Calculated properties

| crystal | symmetry | functional | highest longitudinal-optic (LO) polar mode frequency [cm^-1] |
|---|---|---|---|
| Ba5TeS4 | C2/m | r²SCAN and r²SCAN+rVV10 | 242 |
| SrPt(PO4)2 | C2/m | r2SCAN | 1192 |
| Na3MoO3F3 | R3 | r2SCAN | 937 |
| NaLiSe | Pnma | r2SCAN | 381 |